{"compound": "A-site-ordered perovskite LaCu3Cr4O12", "system": "temperature: 300", "method": "Boltzmann equation in PET-OMat, on a structure that the potential relaxed and DFT didn't", "remark": "without scattering by spins", "phononic thermal conductivity κ_ph parallel to the crystallographic b axis at 300 K from the BTE with a machine learning potential (MLP) [W/(m K)]": 17.51, "κ_L along c at 300 K (MLIP-BTE) [W/(m K)]": 17.51}
{"compound": "Ti3Mo13", "space_group": "C2/m, #12", "method": "r²SCAN+rVV10", "incompressibility [GPa]": 245}
{"compound": "YScS3", "space_group": "Pnma, #62", "method": "r2SCAN", "density [g cm⁻³]": 3.59, "energy relative to the most stable decomposition products [meV/atom]": 11, "cohesive energy (E_coh) [eV per atom]": 5.70, "experiment": "YScS3 (orthorhombic, Pna21): density 3.63 g/cm³ (single crystal, X-ray density)"}
{"compound": "CsHg3Bi(101) slab", "space_group": "I4mm, #107", "method": "r²SCAN+rVV10", "surface energy [J/m²]": 0.4}